Calculated properties

DFT (LDA) gives substitutional Sn on the As site (site 2 of 3) in ordered InP0.25As0.75 (Cmm2, #35) (dopant: Sn, 16.7%) a theoretical gap between filled and empty levels of 0.000 eV.